compound	case	theory	remark	binding energy (positive if bound) relative to interstitial H 3.5 Å into the 3C-SiC (Fermi level at the VBM of 3C-SiC) [eV]	binding energy (positive if bound) relative to interstitial H 3.5 Å into the 3C-SiC (Fermi level at mid-gap of 3C-SiC) [eV]	binding energy (positive if bound) relative to interstitial H 3.5 Å into the 3C-SiC (Fermi level at the CBM of 3C-SiC) [eV]
Si dangling bond (backed by two C and one O) with added H near the interface of SiO2 on 3C-SiC(001)	0.8 Å into the 3C-SiC from interface 1	DFT-HSE06	one site in one model; a lower structure may be missing; this method missed its lab check	-0.02	2.20	3.04